Calculated properties

Formula & Symmetry & Case & Theory & Result \\
\hline
RhMn3Nb2 & P63/mmc & substitutional copper impurity at the rhodium site, 1-in-6 replacement & r2SCAN & density of states N(E) averaged over approximately EF ± 0.4 eV 0.976 states/eV per atom \\
Pt4SrP6 & C2/c & substitutional arsenic impurity at the phosphorus site (site 3 of 3), 1-in-24 replacement & r2SCAN+SOC & substitutional energy 0.40 eV \\